Simulation summary

According to r2SCAN, the B_Ga-V_N associate in wurtzite GaN (charge +1, C3v symmetry, atom: the defect's B, with 3 N as neighbours) has a maximum eigenvalue of the atom's 3×3 on-site Hessian block (all other atoms frozen) of 26.2 eV/Å², an on-site force constant along the intermediate principal axis (all other atoms fixed) of 25.3 eV/Å² and a minimum principal value of the onsite force-constant tensor Φ_ii (all other atoms clamped) of 15.7 eV/Å².
According to LAK ΔSCF on r²SCAN geometries, a Ga atom (with a share of the trapped electrons; neighbours O at 1.88, 1.89 and 1.96 Å; nearest metal Ga at 2.41 Å; 2.7 Å from the defect) at interstitial H (charge -1; as a hydroxyl; nearest metals Ga at 2.3 Å, Ga at 2.5 Å, Ga at 2.6 Å, Ga at 2.7 Å and Ga at 2.7 Å) in amorphous In-Ga oxide (In:Ga = 1:5) (remark: not checked against measurements; a learned potential made the glass; metals trap two of the electrons, and in HSE06 such forms are almost never as stable as charge +1; includes a lasting rearrangement of the glass; without the cell's charged background, about 0.2 eV higher per unit of positive charge) has a Ga 2p chemical shift in binding energy, referenced to the average of all Ga sites in the defect-free film of -0.80 eV.
At the HSE06 level, the point defect W_Sn in tetragonal rutile SnO2 (charge +1, spin 1/2, about D2h symmetry, nucleus: Sn with 6 O at 2.06 to 2.11 Å, 3.73 Å from the atom with the most spin, mean of 4 alike) (remark: sensitive to the k-mesh; the isotropic part lacks core polarization) shows a principal ¹¹⁹Sn hyperfine coupling constant of smallest magnitude of -198 MHz, a ¹¹⁹Sn HFC tensor principal value (second largest in magnitude) of -198 MHz and a principal ¹¹⁹Sn hyperfine coupling constant of largest magnitude of -214 MHz.
At the B3LYP-D4/C-PCM level, the second transition state in the aqueous cleavage of the Si-O bond of SiH(SiH3)2-OH (a cluster model of silicon) by water (3 further explicit waters, in pure water, associative path; at this point: H transfer) shows a Si(central)–O(leaving) bond length of 1.787 Å and an absolute value of the imaginary frequency of 498 cm-1.